Computed values

We ran DD-r2SCANH on Mg3Se2Te [Imm2] and found that its calculated minimum vertical band gap is 3.850 eV. When Al2BP3 [P3m1] is calculated with GW (G0W0@HSE06), the calculated minimum vertical band gap is 2.457 eV. When InAl3As4 [P3m1] is calculated with r²SCAN, the calculated minimum vertical band gap is 1.543 eV. When Al5As2P3 [R3m] (+0.75% biaxial strain in the (0001) plane) is calculated with GGA-PBEsol, the calculated minimum vertical band gap is 2.063 eV. When AlF4Ga3Se4 [P3m1] (using the AlGa3S4F4 cell parameters) is calculated with DD-RSH-CAM, the calculated minimum vertical band gap is 4.803 eV. When GeO4Zr [C2/m] (using the TiGeO4 cell parameters) is calculated with HSE, the calculated minimum vertical band gap is 5.780 eV. When ClTl [Cmcm] is calculated with HSE06@PBE, the calculated minimum vertical band gap is 2.948 eV. Experiment gives ClTl (Pm-3m) a smallest direct gap of 3.42 eV. When H3OI [R3m] (on the lattice of H3OBr) is calculated with rVV10 (remark: doubtful: it relaxed to a cell whose proportions differ from the given one's by over 8%), the calculated minimum vertical band gap is 3.854 eV.